Simulation summary

| Formula | Symmetry | System | Functional | Remark | Result |
|---|---|---|---|---|---|
| Al7AsP6 | Imm2 | neutral Al vacancy defect (site 2 of 4), 28-atom host supercell, chemical potentials taken from the elemental phases | PBEsol+D3(BJ) | doubtful: it includes the strain energy of another functional's geometry | defect formation enthalpy ΔHf 5.2 eV |
| Cu8Ge | I4/mmm | - | r2SCAN | - | electronic density of states near the Fermi level (within about 0.2 eV) 0.274 states/eV per atom |